DFT results

At the PBEsol on HSE06 geometries level, C on Si's site in β-Si3N4 [P63/m] (charge +1, spin 1/2, about Cs symmetry, nucleus: N with 2 Si at 1.72 to 1.73 Å, with the most spin) shows an isotropic ¹⁴N hyperfine coupling a of 17.3 MHz, an axial ¹⁴N hyperfine coupling b (A∥ = a + 2b) of 31.0 MHz, a quadrupole coupling eQVzz/h of ¹⁴N of 4.07 MHz and a net spin on the atom (in its Voronoi cell) of 0.655 electrons.